{"formula": "Rb3Pr2PmS6", "sg": "C2/m", "xc": "r2SCAN+rVV10", "electron effective mass along a [m_0]": 0.51, "electron effective mass along the b axis [m_0]": 0.51, "electron effective mass perpendicular to the ab plane [m_0]": 0.71}
{"formula": "FeNi2Ir", "sg": "P4/mmm", "xc": "DFT (r2SCAN)", "average QTAIM charge of Fe [e]": 0.70, "average QTAIM charge of Ni [e]": 0.05, "average QTAIM charge of Ir [e]": -0.80}
{"formula": "NaTm(SO4)2", "sg": "P21/m", "xc": "hybrid DFT (HSE06)", "remark": "4f levels left out", "theoretical bandgap [eV]": 7.86}
{"formula": "MnTa2(P2O7)3", "sg": "P21/c", "xc": "r2SCAN+U", "minimum P–O interatomic distance [Å]": 1.47, "minimum Ta–O interatomic distance [Å]": 1.95, "minimum Mn–O interatomic distance [Å]": 2.12}
{"formula": "BaSr2Ga2Al3", "sg": "P63/mmc", "xc": "DFT (r2SCAN)", "Ba 5d partial density of states at the Fermi level per eV per Ba atom": 0.16, "Sr 4d partial density of states at the Fermi level per eV per Sr atom": 0.43, "Ga 4s partial density of states at the Fermi level per eV per Ga atom": 0.018, "Ga 4p partial density of states at the Fermi level per eV per Ga atom": 0.37, "Al 3p partial density of states at the Fermi level per eV per Al atom": 0.25}
{"formula": "C16H14FeN6S4", "sg": "P-1", "xc": "hybrid DFT (HSE06)", "theoretical bandgap [eV]": 2.29}
{"formula": "AcNiH4", "sg": "P21/m", "xc": "hybrid DFT (HSE06)", "theoretical bandgap [eV]": 1.45}
{"formula": "LuNiF6", "sg": "C2/m", "xc": "r2SCAN+U", "E_VBM − E_VBM(opposite spin) [eV]": 0.81, "opposite-spin conduction band edge above the CBM [eV]": 1.61}
{"formula": "RbPH2", "sg": "C2/c", "xc": "hybrid DFT (HSE06)", "theoretical smallest direct band-gap energy E_g,dir [eV]": 2.96, "theoretical band gap with SOC [eV]": 2.95}
{"formula": "GaTiSbO6", "sg": "P42nm", "xc": "r2SCAN+SOC", "SOC-corrected r2SCAN band gap [eV]": 2.12}
{"formula": "SnP2O6", "sg": "P21/c", "xc": "r2SCAN+rVV10", "O 2p orbital occupancy per atom": 5.0, "DOS-weighted average of E − E_VBM over occupied O 2p states [eV]": -3.96}
{"formula": "ordered AuIn0.5Ga0.5", "sg": "C2/m", "xc": "DFT (r2SCAN)", "cell volume per atom [Å^3/atom]": 20.9}
{"formula": "Na5LuW4O16", "sg": "I41/a", "xc": "DFT (r2SCAN)", "m_e* (∥ ab) [m_0]": 3.4, "electron effective mass along c [m_0]": 7.2}
{"formula": "Fe3Zn13", "sg": "Amm2", "xc": "DFT (r2SCAN)", "mean Bader atomic volume of iron [Å3]": 12.7, "mean Bader atomic volume of zinc [Å3]": 13.7}
{"formula": "HfTiCu3", "sg": "P4/nmm", "xc": "DFT (r2SCAN)", "color coordinate L*": 78, "CIELAB a*": 2, "b* coordinate in CIELAB colour space": 4, "chroma C*": 5}
{"formula": "ZrBe2", "sg": "P6/mmm", "xc": "DFT (r2SCAN)", "Be NQCC (absolute value) [MHz]": 0.544, "highest-frequency Be NQR line [MHz]": 0.272}